reactant complex of the gas-phase ligand exchange MoHCp(CO)3 + Zn(C2H5)2 → Mo(C2H5)Cp(CO)3 + ZnH(C2H5), 2S+1 = 1
functional: ωB97X-D3(BJ)
zinc–hydrogen distance for the bond that the reaction forms: 2.25 Å
bond order (Mayer) of the Zn–H bond formed on going from reactants to products: 0.07

dissociation of adsorbed Al(N(CH3)2)3Cl into adsorbed Al(N(CH3)2)3 and adsorbed Cl on Al/Cu-terminated η2-CuAl(001), indexed with b < c < a
functional: optB88-vdW//rev-vdW-DF2
remark: the same calculation in rev-vdW-DF2 missed its lab check
activation energy (Ea) relative to the adsorbed reactant state: 1.12 eV

amorphous In-Ga oxide (In:Ga = 1:5), O atom (bonded to 1 In and 2 Ga; 2.78 Å from the defect) at interstitial H (charge -1; as H on metal; nearest metals Ga at 1.5 Å, Ga at 2.3 Å, Ga at 2.9 Å, Ga at 3.3 Å and In at 3.4 Å)
functional: r2SCAN
remark: not checked against measurements; a learned potential made the glass; usually not the lowest form at this charge; without the cell's charged background, about 0.2 eV higher per unit of positive charge; with the core hole its sign may differ
ΔEB(O 1s, initial state) with respect to the pristine-film O average: -0.51 eV
initial-state O 1s core-level binding energy shift relative to the same atom in the defect-free structure: 0.03 eV

baddeleyite (zirconium dioxide), Ag_Zr center, total magnetic moment 1 μB for q = -2 and 0 μB for q = -3
functional: DD-r²SCAN
offset ΔQ of the potential energy curve minima for charge states -2 and -3: 4.64 amu^½ Å
max. atomic displacement, -2/-3: 0.41 Å